First-principles data

r²SCAN+rVV10 run on Ta2Si2N5 (P-6m2) finished: net magnetization = 0.08 μB per atom
r²SCAN run on YMgCu (P-62m) finished: net magnetization = 0.00 μB per atom
r²SCAN run on Y3Ni (Cmcm) finished: net magnetization = 0.29 μB per atom
optB86b-vdW run on ZnGaTeCl3 (C2/m) finished: net magnetization = 0.00 μB per atom
r²SCAN+rVV10 run on CaCuAs (P63/mmc) finished: net magnetization = 0.00 μB per atom
GGA-PBEsol run on LiMgCdSn (F-43m) finished: net magnetization = 0.00 μB per atom
r²SCAN+rVV10 run on TlNi2Te2 (I4/mmm) finished: net magnetization = 0.21 μB per atom
r²SCAN run on Hf2IrH2 (I4/mmm) (remark: the magnetic order is undecided) finished: net magnetization = 0.00 μB per atom